First-principles data

Compound	Symmetry	Functional	Remark	Energy of mixing from BaSrZnBi2 and CaSrZnBi2 in the Cmc21 structure [meV/atom]
BaCaSr₂Zn₂Bi₄	#8	WC	doubtful: it includes the strain energy of another functional's geometry	2.697